Computed values

According to DFT (r2SCAN), RuSbO4 (P2/c) has a conduction-band effective mass of 4.10 m_e. According to DFT (r2SCAN), BaCaAs2O7 (P-1) has a conduction-band density-of-states effective mass of 0.51 m_e, a conduction-band effective DOS at 300 K of 9e+18 cm^-3, an energy offset of the second conduction band from the first of 1.27 eV, a hole effective mass m_h* of 8.7 m_e, a valence band DOS mass of 10 m_e and an effective density of states in the valence band at 300 K of 8.4e+20 cm^-3.